Computed values

Q: What does HSE06 give for a F–Hf defect pair (F(O)–Hf(Zr)) in monoclinic zirconium dioxide (charge 0, spin 1/2, on the O site with 3 Zr at a mean 2.09 Å, about C1 symmetry, nucleus: Zr with 7 O at 2.09 to 2.28 Å, 3.37 Å from the atom with the most spin) (remark: hardly checked against measurements for such a metal; the orbital term is left out, and may be large; the isotropic part lacks core polarization)?
A: The Zr-91 spin-dipolar hyperfine constant A_dip (A∥ = A_iso + 2A_dip) is -4.38 MHz.

Q: What does r²SCAN-D4/SMD//B3LYP-D4 with no outer waters give for the aqueous conversion of [Y(C6H4O7)(H2O)5]⁻ (dodecahedral, singlet, ligand bound by 1 alcohol O and 2 carboxyl O) to [Y(C6H5O7)(OH)(H2O)4]⁻ (dodecahedral, singlet, ligand bound by 1 alcohol OH and 2 carboxyl O, protonated at coordinated alcohol O) (balanced by liquid water; ligand, in any protonation state: citrate) (remark: not checked against measurements)?
A: The ΔG⦵ at 25 °C is -2.0 kJ/mol.

Task: estimate the DD-RSH-CAM result for Cu substituting for Zn (Cu(Zn)) in zinc-blende ZnS (remark: a further charge may be stable; this method missed its lab check).
Answer: max. stable charge state q 0.00 e and lowest stable defect charge state -1 e

Q: What does HSE06 give for a P–vacancy defect pair (P(Si)–V(Ge)) in zinc-blende Si0.5Ge0.5 (F-43m) (ordered-alloy cell, N↑ − N↓ equivalent to 0 μB with defect charge -1 and 1 μB with defect charge -2) (remark: the same atoms are lower as another defect)?
A: The mass-weighted displacement ΔQ between charge states -1 and -2 is 2.44 amu^½ Å and the largest single-atom relaxation between charge states -1 and -2 is 0.19 angstrom.